DFT results

compound; symmetry; case; method; result
tetragonal K2SrP4O12; I-4, no. 82; Sr on the K site (SrK), in the growth that favours it most; r2SCAN with HSE06 band edges; ΔH_f (E_F = E_VBM + E_g/2) 0.53 eV
(100)-oriented tetragonal Ba5Si3 surface; P4/ncc, no. 130; terminated by Ba over Ba and Si; r2SCAN; shift of the outer Ba atoms toward the vacuum, relative to the slab midplane -0.24 angstrom